compound; space group; system; theory; ionisation energy [eV]
Ba₂TaN₃(001); C2/c, No. 15; 19.7 Å thick; r2SCAN; 3.63
BiNbO4; I41/a; (101) surface, 9.6 Å film; r2SCAN; 6.16
PtPS(001); P2₁3, No. 198; 11.6 Å thick; PBEsol; 5.29
InSbTe₂(10-10); R-3m, No. 166; 7.7 Å thick; SCAN+rVV10; 4.57